Formula & Symmetry & Case & Functional & Remark & Result \\
\hline
ZrPd$_{5}$In$_{4}$ (101) & P4/mmm, tetragonal & 13.0 Å slab & HSE12s & - & workfunction 4.4 eV \\
YSc$_{2}$In$_{3}$N$_{6}$ & Cm, monoclinic & neutral N vacancy (next to 3 In, 2 Sc and 1 Y), 24-atom simulation cell, with respect to the elemental phases & WC & doubtful: it includes the strain energy of another functional's geometry & energy of formation 2.7 eV \\
Sc$_{6}$RuCo & I4/mmm, tetragonal & - & AM05 & doubtful: it includes the strain energy of another functional's geometry & formation energy from the elements -0.2 eV per atom \\
Sc$_{2}$BiS (11-20) & R-3m, rhombohedral & 5.7 Å slab & DFT (r2SCAN) & - & mean NN distance 2.659 Å; height difference between the highest and lowest nuclei in the film 4.719 Å; smallest interatomic separation 2.505 Å \\
TaNb$_{5}$As$_{2}$P$_{4}$ & Cm, monoclinic & neutral antisite Ta on the Nb sublattice (site 4 of 5), cell size N$_{atoms}$ = 36 & DFT (r2SCAN) & - & N(E) within ~0.4 eV of E$_{F}$ 0.215 states/eV per atom \\
Zr$_{10}$Ga$_{3}$Bi$_{3}$ & P-62m, hexagonal & neutral antisite Ga on the Zr sublattice (next to 3 Bi, 2 Ga and 10 Zr), 32-atom simulation cell, with respect to the elemental phases & PET-MAD-S 1.6 (machine-learned potential) & - & energy of formation 0.5 eV \\
Ba$_{4}$Mg$_{2}$AsO$_{5}$ & C2, monoclinic & closely spaced dopants & DFT (r2SCAN) & doubtful & cell spin magnetic moment 0.500 Bohr magnetons; largest on-site spin moment 0.155 Bohr magnetons; E$_{int}$ of the pair (< 0 for attraction) -3.571 eV \\
ZrSnSe$_{4}$ & Imm2, orthorhombic & - & rVV10 & - & modulus of rigidity (Hill average) 12.06 GPa; polycrystalline Young's modulus (Hill) 31.66 GPa; VRH Poisson's ratio 0.313 \\
GaPbIO6 & P312 & - & DFT (PBEsol) & - & Debye temperature (elastic) 359.6 K \\
chalcopyrite In$_{0.5}$Ga$_{0.5}$Sb (110) & - & 6.7 Å slab & DFT (PBEsol) & - & ionization energy 4.6 eV \\
ScRh$_{2}$NiB & P4/mmm, tetragonal & neutral B vacancy, cell size N$_{atoms}$ = 30 & DFT (PBEsol) & - & N(E) within ~0.4 eV of E$_{F}$ 0.610 states/eV per atom \\
Ca$_{2}$Zn$_{3}$GaGe$_{4}$ & C222, orthorhombic & Cd replacing Zn (4-fold site), sublattice concentration 1/9 & r2SCAN+SOC & - & N(E) within ~0.4 eV of E$_{F}$ 0.201 states/eV per atom \\
Ir$_{3}$Cu & P4/mmm, tetragonal & neutral antisite Ir on the Cu sublattice, 32-atom simulation cell, Cu-rich chemical potentials & DFT (LDA) & doubtful: it includes the strain energy of another functional's geometry & energy of formation 0.0 eV \\
Ti$_{2}$WRu & P4/mmm, tetragonal & - & vdW-DF2 & - & N(E) within ~0.4 eV of E$_{F}$ 0.857 states/eV per atom \\
BaAg$_{2}$VS$_{4}$ & I222, orthorhombic & - & PET-OMat-S (machine-learned potential) & - & bulk modulus B 38 GPa \\
SrMgAu$_{2}$Ge$_{2}$ & P-3m1, trigonal & - & DFT (r2SCAN) & - & volume 21 Å³/atom \\